Computed values

## tetragonal Mn₂FeNi (P4/mmm, #123)
r²SCAN results
density of states within about 0.2 eV of the Fermi level: 0.760 states/eV per atom
spin polarisation near the Fermi level: -3.47 %
largest spin moment on one atom: 3.734 μB